Calculations on LiV2(PO4)(P2O7) (space group C2) with r2SCAN+U yield a net magnetization of 0.2 Bohr magnetons per atom.

Calculations on monoclinic FeCr$_2$SeS$_3$ (space group Cm) with r2SCAN yield a net magnetization of 0.3 Bohr magnetons per atom.

Calculations on rhombohedral K$_2$MnU$_3$O$_{12}$ (space group R$\bar{3}$m) with r2SCAN+U yield a net magnetization of 0.0 Bohr magnetons per atom.

With r2SCAN, we obtain for Ca2CoCuN (space group P4/mmm) a net magnetization of 0.0 Bohr magnetons per atom.

Calculations on hexagonal LaUCl$_6$ (space group P$\bar{6}$) with r2SCAN+U yield a net magnetization of 0.0 Bohr magnetons per atom.

With r2SCAN, we obtain for Rh5Ga2Sb (space group Pbam) a net magnetization of 0.0 Bohr magnetons per atom.

With r2SCAN, we obtain for hexagonal Ce$_3$CuGeS$_7$ (space group P6$_3$) a net magnetization of 0.2 Bohr magnetons per atom.

With r2SCAN, we obtain for hexagonal Pu$_2$Ni$_{17}$ (space group P6$_3$/mmc) a net magnetization of 0.1 Bohr magnetons per atom.